Computed values

crystal & space group & method & remark & ΔE_mix vs. C2/m Ba3Cd2Sb4 and C2/m Ba3In2Sb4 [meV/atom] \\
\hline
Ba3CdInSb4 & No. 8 & PBE & doubtful: the cell and its end members may not have kept one structure & 6.078 \\